DFT-r2SCAN run on CuIn4S8Sb (R3m) finished: shortest Cu–S bond length = 2.37 angstrom, shortest In–S bond length = 2.47 angstrom, shortest Sb–S bond length = 2.67 angstrom
DFT-r2SCAN run on Cu2O8SmSr2Ta (P4/mmm) finished: shortest Ta–O bond length = 1.95 angstrom, shortest Cu–O bond length = 1.96 angstrom, shortest Sm–O bond length = 2.46 angstrom, shortest Sr–O bond length = 2.78 angstrom
DFT-r2SCAN run on Ag3Cu2F7 (I4/mmm) finished: shortest Cu–F bond length = 1.91 angstrom, shortest Ag–F bond length = 2.27 angstrom
DFT-r2SCAN run on double perovskite IrNaNd2O6 finished: shortest Ir–O bond length = 1.93 angstrom, shortest Na–O bond length = 2.23 angstrom, shortest Nd–O bond length = 2.33 angstrom
r2SCAN+rVV10 run on α-BeCl2 (Ibam) finished: shortest Be–Cl bond length = 2.03 angstrom
DFT-r2SCAN run on Li3LaAs2 (P-3m1) finished: shortest Li–As bond length = 2.61 angstrom, Li–Li nearest-neighbor distance = 2.69 angstrom, shortest La–As bond length = 3.11 angstrom
DFT-r2SCAN run on InLa2O2 (I4/mmm) finished: shortest La–O bond length = 2.38 angstrom, shortest La–In bond length = 3.72 angstrom
r2SCAN+rVV10 run on As2BaCaMg (Cmc21) finished: shortest Mg–As bond length = 2.64 angstrom, shortest Ca–As bond length = 2.96 angstrom, shortest Ba–As bond length = 3.32 angstrom
DFT-r2SCAN run on AgBi4F13 (I-4) finished: shortest Bi–F bond length = 2.22 angstrom, shortest Ag–F bond length = 2.41 angstrom
r2SCAN+rVV10 run on HgMg3Te4 (P-43m) finished: shortest Mg–Te bond length = 2.78 angstrom, shortest Hg–Te bond length = 2.84 angstrom
DFT-r2SCAN run on GePtTe (P213) finished: shortest Pt–Ge bond length = 2.54 angstrom, shortest Ge–Te bond length = 2.67 angstrom
DFT-r2SCAN run on Bi6SeO12 (R-3) finished: shortest Se–O bond length = 1.83 angstrom, shortest Bi–O bond length = 2.17 angstrom
DFT-r2SCAN run on LiO6SbSr3 (R-3c) finished: shortest Sb–O bond length = 2.00 angstrom, shortest Li–O bond length = 2.29 angstrom, shortest Sr–O bond length = 2.46 angstrom
DFT-r2SCAN run on Ba3O9Sn2Zr (P-3m1) finished: shortest Sn–O bond length = 2.06 angstrom, shortest Zr–O bond length = 2.09 angstrom, shortest Ba–O bond length = 2.92 angstrom
DFT-r2SCAN run on Li2O5SiTi (P4/nmm) finished: shortest Si–O bond length = 1.63 angstrom, shortest Ti–O bond length = 1.71 angstrom, shortest Li–O bond length = 2.05 angstrom
r2SCAN+U run on MnO8RuSr4 (Cmmm) finished: shortest Ru–O bond length = 1.92 angstrom, shortest Mn–O bond length = 1.94 angstrom, shortest Sr–O bond length = 2.44 angstrom